We ran r2SCAN+rVV10//rev-vdW-DF2 on the reaction Ru(EtCp)(dmpd)* → Ru(CH3C(CH)CHC(CH2)CH3)(EtCp)* + H* on Ru(0001) precovered with 0.6 dmpd per nm² (1.59 nm² cell, dmpd: 2,4-dimethylpentadienyl) (remark: the same calculation in rev-vdW-DF2 missed its lab check on clean surfaces' barriers) and found that its activation barrier relative to the adsorbed reactant is 0.37 eV.
When SiH2CH3(a) → CH3(a) + SiH2(a) on the molybdenum (110) surface is calculated with r2SCAN+rVV10//rev-vdW-DF2 (remark: the same calculation in rev-vdW-DF2 missed its lab check), the activation barrier relative to the adsorbed reactant is 1.08 eV.
When CH2CCCHCHCH* dissociation to CH2CCCHCHC* + H* at the (211) surface of rhodium is calculated with optB88-vdW//rev-vdW-DF2 (remark: the same calculation in rev-vdW-DF2 missed its lab check), the activation barrier relative to the adsorbed reactant is 0.56 eV.